Formula & Symmetry & Case & Theory & Surface formation energy [J/m²] \\
\hline
GaSe & Pbca & (111) facet & r²SCAN+rVV10 & 0.56 \\
ScMnSi & P-62m & (21-30) surface & r²SCAN & 1.78 \\